Computed values

crystal & space group & system & method & remark & formation energy [eV] \\
\hline
Cu$_4$W & Pm, no. 6 & Cu$_\text{W}$[0] (14-fold site), Cu-rich limit, 30-atom supercell & hybrid DFT (HSE06) & doubtful: it includes the strain energy of another functional's geometry & 0.86 \\
AlAuCu$_{14}$ & Amm2, no. 38 & Au$_\text{Cu}$[0] (site 2 of 7), vs. pure elements, 48 atoms/cell & AM05 & doubtful: it includes the strain energy of another functional's geometry & -0.03 \\
Ni$_5$Se$_2$Si & - & Va$_\text{Se}$[0] in a sheet, vs. pure elements, 32 atoms/cell & r2SCAN+rVV10 & - & 2.23 \\
Cl$_3$IPdRb$_2$ & Amm2, no. 38 & Rb$_\text{i}$[0], vs. pure elements, 28 atoms/cell & DFT-PBEsol & - & -1.62 \\
HfS$_2$SnTe$_2$ & Imma, no. 74 & S$_\text{Sn}$[0], vs. pure elements, 24 atoms/cell & DFT-PBEsol & - & 1.96 \\
Al$_2$CoCu$_3$Ti$_2$ & Pm, no. 6 & Va$_\text{Ti}$[0] (next to 4 Al, 6 Cu and 4 Ti), vs. pure elements, 32 atoms/cell & hybrid DFT (HSE06) & doubtful: it includes the strain energy of another functional's geometry & 1.56 \\
MgSb2F8 & - & neutral F vacancy (site 1 of 3) in a sheet, 33-atom cell, from the pure elements & SevenNet-0 (machine-learned potential) & - & 3.62 \\
SnGe3Si6 & I-4m2 & neutral Ge vacancy (site 1 of 2), 30-atom cell, from the pure elements & DFT-PBEsol & - & 3.37 \\
Cu$_2$P$_3$Zr$_2$ & P$\bar{1}$, no. 2 & P$_\text{i}$[0], vs. pure elements, 28 atoms/cell & DFT-PBEsol & - & 2.25 \\
MoS$_3$SeTa & P3m1, no. 156 & Va$_\text{S}$[0] (site 6 of 6), vs. pure elements, 36 atoms/cell & r2SCAN+D3(BJ)-ATM+SOC & doubtful: it includes the strain energy of another functional's geometry & 3.01 \\
Cd$_4$HgSSe$_4$ & Imm2, no. 44 & Se$_\text{i}$[0], vs. pure elements, 30 atoms/cell & r2SCAN+rVV10 & - & 1.39 \\
Al$_2$Cu$_2$NbTa & Amm2, no. 38 & Al$_\text{Cu}$[0] (site 2 of 3), vs. pure elements, 36 atoms/cell & DFT (r2SCAN) & - & -0.07 \\